Calculated properties

1. TiTaSi₄ (space group Cm): r²SCAN mean distance d_avg of the 11 nearest atoms from the Ti site 2.721 Å